Simulation summary

| formula | symmetry | theory | formation energy per atom [eV/atom] |
|---|---|---|---|
| Ni3Zn | I4/mmm | SevenNet-l3i5 (machine-learned potential) | -0.13 |